Simulation summary

r²SCAN run on Ge-doped AlSb (F-43m, 5.4×10²⁰ cm⁻³, 3.12% of Al sites substituted), periodically arranged neutral impurities, cell dimensions from r2SCAN+rVV10 for the undoped crystal, no spin-orbit interaction (remark: not checked against measurements) finished: share of the conduction band edge on Ge = 3.4 %, spin splitting of the conduction band edge (minority minus majority) = 0.006 eV
LAK on r2SCAN geometries run on cubic BN (F-43m) containing 2.7×10²¹ cm⁻³ substitutional Ge on N sites (3.12% site fraction), non-SOC calculation, ordered array of charge-neutral dopants, undoped r2SCAN cell parameters, dopant point group 3m (remark: not checked against measurements; another form is close in energy, and other methods may prefer it) finished: share of the conduction band edge on Ge = 3.9 %, spin splitting of the conduction band edge (minority minus majority) = 0.045 eV